First-principles data

Formula	Symmetry	Case	experimental value	Method	Remark	Result
CoPt4Ni2Cu	P4mm	Mn substituting for Ni (site 2 of 2), 25% Mn	-	PBEsol+DMFT	-	maximum long-time d-shell magnetic moment in the paramagnetic phase 3.662 μ_B; instantaneous d-shell moment (maximum over sites) 3.816 μ_B
Ba3Mg2	P4/mmm	(110) surface, 9.1 Å film	-	HSE	-	DOS within ~0.2 eV of E_F 1.091 states/eV per atom
Ba₃Sr₃Ca	P6₃/m, hexagonal	(0001) slab, 3.4 Å thick	-	r²SCAN	-	⟨d_NN⟩ 4.265 Å; film thickness t from the outermost nuclear positions 0.000 Å; shortest interatomic distance d_min 4.255 Å
LaY₄Se₅	R-3m, rhombohedral	neutral Hᵢ defect, 30-atom host supercell, chemical potentials taken from the elemental phases	-	HSE	doubtful: it includes the strain energy of another functional's geometry	E_f -0.16 eV
Cr₄Ru	I4/m, tetragonal	(1 0 0) slab, 12.8 Å thick	-	HSE	doubtful: it includes the strain energy of another functional's geometry	surface energy γ 3.22 J/m^2
Ba₂NiN₂	I4/mmm, tetragonal	(0 0 1) slab, 18.9 Å thick	-	GGA-PBEsol	-	magnetic moment 0.39 μ_B/atom
Tl2ReBr6	C2/m	sheet, 2 layers	-	SCAN	not the ground state	ionization potential 6.06 eV
Ag₂PO₄	Fddd, orthorhombic	(0 0 1) slab, 14.8 Å thick	-	HSEsol	doubtful: it includes the strain energy of another functional's geometry	surface energy γ 0.78 J/m^2
CrNi₅	P-62m, hexagonal	-	-	HSE	-	magnetic moment 1.11 μ_B/atom
Fr2SnI4	-	(100) film, about 12 Å thick (on the ordered crystal's own axes), with Br for the outermost I	-	HSE	-	theoretical lowest direct bandgap 2.154 eV
Co2GaGe	Fm-3m	-	-	LDA	-	DOS within ~0.4 eV of E_F 0.645 states/eV per atom; spin polarisation near the Fermi level -0.93 %; maximum atom-resolved spin moment 0.524 μ_B
CdHg2Zn3S6	P3m1	neutral S vacancy (next to 1 Hg and 3 Zn), 48-atom cell, from the pure elements	-	TM	doubtful: it includes the strain energy of another functional's geometry	E_f 1.90 eV
Y₂OS₂	P2₁/c, monoclinic	(0 0 1) slab, 10.1 Å thick	-	HSE	-	electron affinity 3.09 eV
CrTaC2	P4/mmm	(110) surface, 10.8 Å film	-	MACE-MPA-0 (machine-learned potential)	-	surface energy γ 1.57 J/m^2
V₃B₂	P4/mbm, tetragonal	Te_{B} defect, substitution level 1/12	-	r²SCAN+SOC	-	substitution energy E_sub 5.79 eV
Y6P2As3Sb	C2/m	-	-	r²SCAN	-	bulk modulus B 80 GPa
Hf4SnC2Bi	P-6m2	Ga substituting for Sn, 1 in 4	-	GGA-PBEsol	-	DOS within ~0.4 eV of E_F 0.385 states/eV per atom
Pt₅Se₇STe₂	P1, triclinic	middle one of the dopant pairs	-	r²SCAN+D3(BJ)	-	unit cell dimension a 7.550 Å; b-axis length 8.394 Å; c lattice constant 11.11 Å; minimum S–S separation 3.701 Å
RuI₃	P-31m, trigonal	neutral V_{I} defect, 24-site supercell	-	r²SCAN+D3(BJ)	-	DOS within ~0.4 eV of E_F 0.819 states/eV per atom; spin polarisation near the Fermi level -47.46 %; net spin magnetic moment per cell 4.972 μ_B; maximum atom-resolved spin moment 0.597 μ_B
BaO₄	C2/c, monoclinic	(1 0 0) slab, 4.9 Å thick	-	mBEEF	doubtful: it includes the strain energy of another functional's geometry	surface energy γ 0.29 J/m^2
Mn2Ta2O7	C2/m	Hf substituting for Ta, 1 in 6	-	GGA-PBEsol	not the ground state	substitution energy E_sub -0.93 eV
Pb₄Sn₃S₅Se₂	Cm, monoclinic	neutral S_{Pb} defect (site 1 of 4), 42-site supercell	-	GAM	-	theoretical gap between the highest occupied and lowest unoccupied levels 0.000 eV
In₂SSeTe	-	neutral V_{In} defect (5-fold site) in a sheet, 35-atom host supercell, chemical potentials taken from the elemental phases	-	GGA-PBEsol	doubtful: the cells may differ in a second way, such as a distortion that only some of them made, so their differences needn't come from the stated change	E_f 0.04 eV
LuPtP	P-6m2, hexagonal	(11-20) slab, 4.1 Å thick	-	r²SCAN	-	electron work function 4.11 eV
ScHf2Si2	P4/mbm	(100) surface, 14.0 Å film	-	r²SCAN	-	surface energy γ 2.19 J/m^2
SnSiGe₂	P-3m1, trigonal	(10-10) slab, H-terminated 3.6 Å slab	-	HSE	-	ionization potential 5.13 eV
HfSiO₄	I4₁/amd, tetragonal	-	HfSiO4 (amorphous): band gap 6.0 eV	DD-RSH-CAM	-	theoretical width of the largest electronic gap close to E_F 9.117 eV; theoretical gap between the highest occupied and lowest unoccupied levels 9.117 eV
BaYLiSe₃	P2₁/m, monoclinic	-	-	AM05	doubtful: it includes the strain energy of another functional's geometry	formation energy from the elements -1.80 eV/atom
In₄GaTe₃Se₂	R-3m, rhombohedral	(11-20) slab, 4.2 Å thick	-	HSE	-	electron work function 4.66 eV
HgZn₃Te₄	Pmm2, orthorhombic	-	-	WC	-	electron effective mass 0.05 m0
SnSi₅C₆	Pmm2, orthorhombic	-	-	DD-PBE0	-	theoretical width of the largest electronic gap close to E_F 1.767 eV; theoretical gap between the highest occupied and lowest unoccupied levels 1.767 eV
LiGaPb₂O₆	P-31m, trigonal	(10-10) slab, 9.3 Å thick	-	HSEsol	-	theoretical lowest direct bandgap 1.897 eV